Computed values

According to rev-vdW-DF2, B-precovered Mo(110) (23.2 B per nm²) with adsorbed CH₃C(CH₂)(CH₃)N (surface cell area 1.12 nm²) has a shortest bond from adsorbate C to surface B of 1.62 Å, a shortest bond from adsorbate N to surface B of 1.42 Å, a shortest bond from adsorbate N to surface Mo of 2.25 Å, a longest C-C bond length within the adsorbate of 1.55 Å and a C-N bond length within the adsorbate of 1.50 Å.